With BEEF-vdW, we obtain for CuAgBaS2 (Cmme, orthorhombic) a direction-averaged hole mass m_h (harmonic mean) of 0.710 m_e. With HSEsol, we obtain for InVF3 (C2/m, monoclinic) a magnetic moment per atom of 0.50 Bohr magnetons per atom. Calculations on the Sn(i)[0] defect in SnInAg6 (P-6m2, hexagonal) (periodic cell with 24 atoms) with optB86b-vdW (remark: doubtful) yield a density of states within about 0.4 eV of the Fermi energy of 0.278 states/eV per atom. With rSCAN, we obtain for Al8As3PSb4 (C2) (remark: doubtful: it includes the strain energy of another functional's geometry) a ΔE_mix vs. I-42d Al2AsSb and I-42d Al2PSb of 1.397 meV per atom.